r²SCAN run on Ra2H3Br (space group P-3m1) finished: magnetization M = 0.00 μB/atom
r2SCAN+rVV10 run on HgBi2PbTe4 (space group P3m1) finished: magnetization M = 0.00 μB/atom
GGA-PBEsol run on NiAcSi3 (space group I4mm) finished: density ρ = 7.03 g/cm3, D(EF) = 0.23 per eV per atom
r2SCAN+rVV10 run on Rb3BN2 (space group Pnnm) finished: magnetization M = 0.00 μB/atom
HSE06 with spin-orbit coupling run on CdSr2SbP (space group Cmc2_1) finished: calculated VBM–CBM gap = 0.96 eV
GGA-PBE run on Tl3MgCa2 (space group P4/mmm) finished: density ρ = 7.09 g/cm3, energy relative to competing phases = 28 meV per atom, E_coh per atom = 2.20 eV/atom, D(EF) = 0.48 per eV per atom
r²SCAN run on L12 InMg3 finished: width of the photon-energy range with indefinite permittivity = 0.00 eV, chroma C* = 3, L* value = 92, CIELAB red–green component = 3, CIE 1976 colour parameter b* = -1, smallest principal plasma frequency ħω_p = 7.81 eV
r²SCAN run on TaRuP (space group Pnma) finished: density ρ = 12.42 g/cm3, energy relative to competing phases = -58 meV per atom, E_coh per atom = 6.72 eV/atom, D(EF) = 0.20 per eV per atom
GGA-PBEsol run on RhRbAs (space group P4/nmm) finished: room-temperature resistivity = 36.3 μΩ-cm
optB88-vdW run on SnAsBr (space group P-3m1) finished: density ρ = 4.64 g/cm3
rev-vdW-DF2 run on CdHSI (space group Pmn21) finished: volume per atom = 23.7 Å³/atom
r²SCAN run on Mg2AuAl3 (space group Cmcm) finished: density ρ = 5.07 g/cm3, energy relative to competing phases = 54 meV per atom, E_coh per atom = 3.16 eV/atom, D(EF) = 0.36 per eV per atom
an independent-particle absorption spectrum (r2SCAN, shifted to HSE06's gap) run on CuRbO (space group Cmcm) finished: electronic contribution to the relative permittivity at the independent-particle level = 3.44, zero-frequency birefringence at the independent-particle level = 0.335, static refractive index in the independent-particle approximation = 1.86, calculated absorption onset relative to the band gap = 0.07 eV
r²SCAN run on TlCs2SbBr6 (space group Fm-3m), temperature: 300, doping: 18 finished: n-type conductivity effective mass (10¹⁸ cm⁻³, 300 K) = 0.21 m_e, Fermi surface complexity factor at an electron concentration of 10¹⁸ cm⁻³ and 300 K = 0.80, best-axis power factor S²σ at optimal electron doping at 300 K for a relaxation time of 10 fs = 1.6 μW/(cm K²), hole conductivity effective mass at p = 10¹⁸ cm⁻³ and 300 K = 0.16 m_e, p-type Fermi surface complexity factor Nv*K* (10¹⁸ cm⁻³, 300 K) = 0.90, peak thermoelectric power factor (PF) for holes along the most favourable axis at 300 K with a constant relaxation time of 10 fs = 1.4 μW/(cm K²)
r²SCAN run on MoTi6Ge (space group I4/mmm) finished: E_f = -0.18 eV/atom
r2SCAN+rVV10 run on CsNbCl6 (space group R-3) finished: volume per atom = 28.1 Å³/atom